Computed values

Crystal, Symmetry, Theory, Volume [Å³ per atom]
Cd2MgS2Te, #8, r2SCAN-L, 27.6